{"compound": "low-density amorphous InGaZnO4 (5.53 g/cm³)", "system": "In atom (bonded to 6 O at 2.09 to 2.41 Å), pristine, quenched model 2", "method": "HSE06 on r2SCAN geometries", "remark": "such values missed their lab check, which had only other elements; a learned potential made the glass", "quadrupole coupling constant C_Q of ¹¹⁵In [MHz]": 54}